Computed values

Formula	Symmetry	System	Method	Result
Ti2SnS5Te	#1	-	rVV10	volume 23.1 Å³ per atom
D022 vanadium trialuminide	-	-0.5% biaxial strain parallel to (110)	r2SCAN	electronic DOS in a window of about ±0.2 eV centered on the Fermi energy 0.212 states/eV per atom; mean carrier speed at the Fermi energy 2.030 10⁵ m/s; strain energy Es 0.788 meV per atom; half-trace of the in-plane stress tensor (compression negative) -1.779 GPa
BaPd2Sn2 intermetallic	#12	uniaxially strained by +0.8% along [100]	r2SCAN	volume 25.4 Å³ per atom
CsAcF4 (cesium actinium fluoride)	#123	uniaxially strained by +3% along [001]	PBEsol+SOC	strain energy Es 3.705 meV per atom; axial stress under uniaxial loading (tensile positive) 1.924 GPa